formula; symmetry; system; method; result; measured
H2NaO4V; Fdd2; compare: mixture; RPBE against the same mixture; energy in RPBE above the mixture of its competing phases 56 meV per atom; -
PtZn2Zr (111) surface; Fm-3m; -; DFT-r2SCAN; surface energy 1.8 J/m²; -
Ba2CuFeO5; P4/mmm; -; r²SCAN+U; "density 6.37 g/cm³; energy above competing phases 17 meV/atom"; -
fergusonite LaNbO4; C2/c; neutral O vacancy; DFT-r2SCAN; change of the net moment by a vacancy 0.00 μB; -
GaTe2Tl; I4/mcm; -; r²SCAN+rVV10; theoretical band gap 0.7 eV; band gap 1.2 eV (indirect)
Cs2F; P-3m1; -; vdW-DF3-opt2; volume 46 Å³ per atom; -
LaSnI; C2/m; -; r²SCAN+rVV10; volume 37 Å³ per atom; -
LiO8Sb3 (100) surface; Cmmm; -; band alignment in G0W0 (on r²SCAN's bands); "ionisation energy by G0W0 at the most stable face 9.43 eV; electron affinity by G0W0 6.06 eV"; -